* gas-phase oxidative addition Rh(hfac)(CO) + NH3 → RhH(hfac)(NH2)(CO), hfac: hexafluoroacetylacetonate: PW6B95-D3(BJ)//ωB97X-D3(BJ) (remark: the same calculation in ωB97M-V missed its lab check on transition metals' reaction enthalpies) H(products) − H(reactants) at 298 K -26.3 kJ/mol
* gaseous toluene: r2SCAN-D4//ωB97X-D3(BJ) (remark: this method's mean absolute error is over its lab check's limit) first vertical ionization energy 8.73 eV
* one Fe atom on free-standing monolayer 1H-MoSe2 with O in place of one Se of the upper face, where it lands from below: r2SCAN+rVV10 Bader effective charge of Fe, positive for electron loss 0.58 e, μ_Fe (Hirshfeld) 2.52 Bohr magnetons, net spin moment 2 Bohr magnetons, nearest-neighbour Fe–Se distance 2.26 Å, nearest-neighbour Fe–Mo distance 2.59 Å
* a-InGaZnO₄ (low density, 5.53 g/cc), O atom (neighbours Ga at 1.90 Å (which has 4 O), Ga at 1.95 Å (4 O), Zn at 2.09 Å (4 O), In at 2.31 Å (4 O); 2.86 Å from the defect) at an O vacancy (charge +2; the missing O was bonded to 1 In and 2 Ga; nearest metals In at 2.1 Å, Ga at 2.6 Å, Ga at 2.6 Å, In at 3.3 Å and Zn at 3.4 Å): DFT (r2SCAN) (remark: not checked against measurements; a learned potential made the glass; without the cell's charged background, about 0.2 eV higher per unit of positive charge; with the core hole its sign may differ) O 1s binding energy shift without final-state effects, relative to the O average in the defect-free film 1.58 eV, initial-state ΔBE(O 1s) vs. the same atom without the defect 0.43 eV